DFT results

We ran r²SCAN on Fe12N5 (P-31m) and found that its computed bandgap is 0.0 eV.

We ran r²SCAN on Al2Se3 (Cc) and found that its electron effective mass m* is 0.26 m₀.

When GaZnZr (P-6m2) is calculated with r²SCAN, the Zr 4d electron count per atom (filled states) is 3.4, the centroid of the occupied Zr 4d PDOS (EF = 0) is -2.07 eV, the Zn 3d electron count per atom (filled states) is 9.9, the centroid of the occupied Zn 3d PDOS (EF = 0) is -7.69 eV, the Ga 4s electron count per atom (filled states) is 1.2 and the centroid of the occupied Ga 4s PDOS (EF = 0) is -7.27 eV.

We ran HSE on C10H8CdClN3O2 (P-1) and found that its computed bandgap is 3.8 eV.

When SrBr2·2H2O (C2/c) is calculated with r²SCAN, the electric field gradient (EFG) Vzz at strontium nuclei is 5.76 ×10²¹ V/m², the (Vxx − Vyy)/Vzz at the Sr site is 0.57, the modulus of the strontium nuclear quadrupole coupling e²Qq/h is 42.5 MHz, the highest-frequency Sr NQR line is 6.89 MHz, the electric field gradient (EFG) Vzz at oxygen nuclei is -13.4 ×10²¹ V/m² and the (Vxx − Vyy)/Vzz at the O site is 0.80.

We ran r²SCAN on MnNi2Y2 (Immm) and found that its Y 4d electron count per atom (filled states) is 2.2, its centroid of the occupied Y 4d PDOS (EF = 0) is -2.06 eV, its Mn 3d electron count per atom (filled states) is 5.5, its centroid of the occupied Mn 3d PDOS (EF = 0) is -3.08 eV, its Ni 3d electron count per atom (filled states) is 8.9 and its centroid of the occupied Ni 3d PDOS (EF = 0) is -2.07 eV.

We ran r²SCAN on Ta2Ru3Ga (P4/mmm) and found that its partial DOS of Ta 5d states at EF per eV and Ta atom is 0.81, its partial DOS of Ru 4d states at EF per eV and Ru atom is 0.57, its partial DOS of Ga 4s states at EF per eV and Ga atom is 0.058 and its partial DOS of Ga 4p states at EF per eV and Ga atom is 0.047.

When Fe2Si2Tb (I4/mmm) is calculated with r²SCAN (remark: 4f moments left out), the logarithmic volume derivative of the magnetic moment is 0.70 and the bulk modulus under hydrostatic loading is 128 GPa.